First-principles data

- intermetallic ErGa$_{3}$ (Pm$\bar{3}$m): PBE density 8.14 g/cm³, energy above competing phases -38 meV/atom, states at Fermi level 0.44 per eV per atom
- intermetallic LaRhPb (P$\bar{6}$2m): PBE density 10.18 g/cm³, energy above competing phases -60 meV/atom, cohesive energy 4.96 eV/atom, states at Fermi level 1.08 per eV per atom
- BaFe$_{2}$Se$_{4}$ (barium iron selenide) (I422): r2SCAN density 4.77 g/cm³, cohesive energy 4.10 eV/atom
- NaCuPdO4 (P2/m): r2SCAN density 4.68 g/cm³, energy above competing phases 44 meV/atom, cohesive energy 3.75 eV/atom, states at Fermi level 0.28 per eV per atom
- In$_{2}$Cr$_{3}$O$_{12}$ (indium chromium oxide) (R32): r²SCAN+U density 3.21 g/cm³, energy above competing phases -4 meV/atom
- layered LiVO2 (R-3m): r²SCAN+U density 4.17 g/cm³, energy above competing phases -33 meV/atom [expt.: density = 4.4 g/cm³]
- RbMnF$_{4}$ (rubidium manganese fluoride) (P4/mmm): PBE density 3.58 g/cm³, cohesive energy 4.17 eV/atom, states at Fermi level 0.11 per eV per atom
- kieserite-type FeSO$_{4}$·H$_{2}$O: r2SCAN density 3.09 g/cm³, energy above competing phases 4 meV/atom, cohesive energy 4.30 eV/atom [expt.: density = 2.97 g/cm³ (szomolnokite, 298 K)]
- Tm2BeSiO6 (P21/c): PBE density 8.29 g/cm³, energy above competing phases 224 meV/atom
- Ba$_{2}$Lu$_{2}$S$_{5}$ (barium lutetium sulfide) (Amm2): r²SCAN+rVV10 density 5.46 g/cm³, energy above competing phases 90 meV/atom, cohesive energy 5.59 eV/atom
- Ra$_{2}$ZnSi$_{2}$O$_{7}$ (P$\bar{4}$2$_{1}$m): r2SCAN density 5.95 g/cm³, energy above competing phases 18 meV/atom, cohesive energy 5.73 eV/atom
- CuC$_{4}$N$_{3}$ (C2/m): r²SCAN+rVV10 density 2.41 g/cm³, energy above competing phases 518 meV/atom, cohesive energy 5.67 eV/atom
- KMnF4 (P-1): PBEsol density 3.09 g/cm³
- Bi2CuMnO6 (P21/c): r2SCAN density 8.90 g/cm³, energy above competing phases 53 meV/atom, cohesive energy 4.24 eV/atom, states at Fermi level 0.03 per eV per atom
- TaV2N3 (P-6m2): r2SCAN density 9.64 g/cm³, energy above competing phases 67 meV/atom, cohesive energy 6.57 eV/atom, states at Fermi level 0.07 per eV per atom
- Cs$_{2}$TlGaF$_{6}$ (cesium thallium gallium fluoride) (Fm$\bar{3}$m): r2SCAN density 5.64 g/cm³, energy above competing phases -20 meV/atom, cohesive energy 3.97 eV/atom
- Al$_{3}$SbSe$_{4}$ (P2$_{1}$/m): r²SCAN+rVV10 density 4.13 g/cm³, cohesive energy 3.92 eV/atom
- NaAgZr$_{2}$F$_{11}$ (sodium silver zirconium fluoride) (C2/m): r2SCAN density 3.77 g/cm³, energy above competing phases 27 meV/atom, cohesive energy 5.03 eV/atom
- SrCuFe$_{2}$O$_{5}$ (strontium copper iron oxide) (Cmcm): r²SCAN+U density 5.67 g/cm³, energy above competing phases 54 meV/atom
- MnAs$_{2}$O$_{4}$ (I$\bar{4}$): r²SCAN+U density 3.34 g/cm³, energy above competing phases 77 meV/atom
- rocksalt ScP: PBE density 3.36 g/cm³, energy above competing phases -407 meV/atom, cohesive energy 5.32 eV/atom, states at Fermi level 0.13 per eV per atom [expt.: density = 3.365 g/cm³ (NaCl type, powder, x-ray density), cohesive energy = 1062 kJ/mol (heats of formation)]
- cubic CsSnI$_{3}$ (Pm$\bar{3}$m): r2SCAN density 4.36 g/cm³, energy above competing phases 14 meV/atom, cohesive energy 2.60 eV/atom
- ordered ThSe$_{1.5}$S$_{0.5}$ (P$\bar{6}$2m): r²SCAN+rVV10 density 8.32 g/cm³, energy above competing phases 14 meV/atom, cohesive energy 6.11 eV/atom
- CsCaBi (P4/nmm): r²SCAN+rVV10 density 4.76 g/cm³, energy above competing phases -107 meV/atom, cohesive energy 2.77 eV/atom